DFT results

Compound; Space group; Theory; Formation energy [eV per atom]
DyCu₄Ag; F4̄3m; GGA-PBEsol; -0.26